First-principles data

According to PBEsol, gallium replacing boron in LaRu2In2B (P4/mmm) (1 in 4) has a near-Fermi-level density of states (DOS, window half-width ≈ 0.4 eV) of 0.437 states/eV per atom.
At the PBEsol level, a free-standing 2D crystal of Ga6Te4SeS (remark: doubtful) shows an ionization potential (IP) of 5.29 eV.
At the r2SCAN+D3(BJ) level, a neutral selenium-on-tin antisite (site 2 of 2) in Ta2Sn3Se10 (P-1) (30-atom cell, from the pure elements) shows an E_f of 1.96 eV.
At the rVV10 level, a sheet of Pt3NiO8 (R-3m) (1 layer) shows a CBM depth below vacuum of 6.59 eV.
At the r2SCAN+D3(BJ) level, HfZr2PtTe8 (P3m1) shows a unit-cell parameter a of 3.987 Å and a lattice parameter c of 25.57 Å.
At the r2SCAN+SOC level, tungsten replacing iridium in A15 Nb3Ir (1 in 8) shows a near-Fermi-level density of states (DOS, window half-width ≈ 0.4 eV) of 0.666 states/eV per atom.
According to DD-RSH-CAM, hydrogen replacing oxygen (site 1 of 9) in breyite (monocalcium silicate) (P-1) (1 in 36) has a theoretical HOMO-LUMO gap of 0.000 eV.
At the SG4 level, ZnSnSiO5 (C2/c) shows an atomic volume of 12.5 Å³ per atom.
At the TM level, HfMo2O8 (Pmn21) (remark: doubtful: it includes the strain energy of another functional's geometry) shows an E_f of -2.36 eV/atom.
According to HSE06, Sc3AsS2 (Immm) has a near-Fermi-level density of states (DOS, window half-width ≈ 0.4 eV) of 0.365 states/eV per atom.
At the B3PW91 level, a neutral arsenic-on-phosphorus antisite in ordered AlP0.4As0.2Sb0.4 (Imm2) (70-atom cell) shows a theoretical largest energy gap near the Fermi level of 1.828 eV and a theoretical HOMO-LUMO gap of 1.828 eV.
At the rVV10 level, antimony replacing selenium (site 2 of 3) in ordered HfSe1.5Te0.5 (Pm) (1 in 12) shows a near-Fermi-level density of states (DOS, window half-width ≈ 0.4 eV) of 0.272 states/eV per atom.
At the HSE06 level, a neutral zinc vacancy in Zn2In3 (P63/mmc) (30-atom cell) shows a near-Fermi-level density of states (DOS, window half-width ≈ 0.4 eV) of 0.347 states/eV per atom.
According to LDA, MgScZn3 (Cmcm) has a near-Fermi-level density of states (DOS, window half-width ≈ 0.2 eV) of 0.570 states/eV per atom.
At the PBEsol level, InGeI3(110) (Cmcm) (16.5 Å film) shows a surface energy σ of 0.17 J/m².
At the MVS level, Sr6LiMgIn4 (C2/m) shows a near-Fermi-level density of states (DOS, window half-width ≈ 0.4 eV) of 0.620 states/eV per atom.